Computed values

trigonal Ga2Al2N3P [P3m1, no. 156], +1.6% (0001) biaxial strain, out-of-plane dimension fixed by PET-OMat-S (machine-learned potential) (remark: without LO-TO splitting) => ω_max(Γ) 694 cm-1
trigonal rubidium hexachlorotitanate [P-3m1, no. 164], constrained to the Cs2TiCl6 lattice by r²SCAN (remark: without LO-TO splitting) => ω_max(Γ) 315 cm-1
beta-beryllium oxide by PBEsol (remark: without LO-TO splitting) => ω_max(Γ) 967 cm-1 [experiment: BeO (bromellite, P63mc): highest zone-centre phonon 1097 cm⁻¹ (Raman)]
trigonal Cs2La2SSe3 [P3m1, no. 156], +1.5% (0001) biaxial strain, out-of-plane dimension fixed by PBEsol (remark: without LO-TO splitting) => ω_max(Γ) 218 cm-1